Computed values

DFT (r²SCAN) gives Sr2BiFeO6 (P21/m) a band gap of the r2SCAN starting point for G0W0 of 1.11 eV.

derived from DFT (r²SCAN) gives ZnGe2(NH3)2(CH3)2SeS3 (P1) a band gap of the r2SCAN starting point for G0W0 of 3.01 eV.

derived from DFT (r²SCAN) predicts that Rb3AsTeS3 (Pnma) (start: r²SCAN) has a band gap of the r2SCAN starting point for G0W0 of 2.07 eV.